crystal	theory	result
gas-phase oxidative addition WCp2 + Cl2 → WCp2Cl2	ωB97X-D3(BJ)	entropy of activation at 298 K and 1 bar relative to the separated reactants on the triplet path -116.4 J/(mol K); ΔZPE‡ relative to separated reactants (triplet path) 1.3 kJ mol⁻¹
the gas-phase insertion Si(CH3)3(N(CH3)2) + SiHCl → CH3N(CH3)Si(CH3)2SiHClCH3	ωB97X-D3(BJ)	activation entropy at 298 K and 1 bar relative to the separated reactants on the singlet surface -200.1 J/(mol K); ZPE contribution to ΔH‡ relative to the separated reactants on the singlet surface 10.9 kJ mol⁻¹